Computed values

HSE06 hybrid DFT predicts that cubic BAs in F-43m has a heat of formation of -0.11 eV/atom. r2SCAN meta-GGA predicts that tetragonal Y2Pt4AlSi3(1 0 3) surface in P-4m2, No. 115 has a surface energy per unit area of 1.48 J/m2. r2SCAN+rVV10 predicts that rhombohedral ZnAlSbTe in R3m, No. 160 has a cell volume per atom of 28.7 Å^3/atom. r2SCAN meta-GGA gives tetragonal Nb4NiGa in P4/mcc, No. 124 a net magnetization of 0.00 μ_B/atom. HSEsol predicts that triclinic Mg8HgCd15Se16S8 in P1, No. 1 has a cell volume per atom of 26.0 Å^3/atom. r2SCAN meta-GGA predicts that monoclinic Ti47WIn16 in Cm, No. 8 has a calculated density of 6.07 g/cc, a decomposition energy ΔE_d (compound minus competing phases) of 14 meV per atom, an E_coh per atom of 4.35 eV/atom and a D(E_F) of 0.68 per eV per atom. r2SCAN meta-GGA gives orthorhombic Mo2C a net magnetization of 0.00 μ_B/atom. r2SCAN meta-GGA gives Zr2IrAl3 in P63/mmc a Wulff shape elongation of 1.18, a flatness of the minimum-surface-energy crystal shape of 1, an average surface energy of the equilibrium crystal shape of 1.882 J/m2, a formation energy ΔE_f for a 5 nm crystallite of -0.588 eV/atom and a sphericity Ψ of the equilibrium particle shape of 0.96.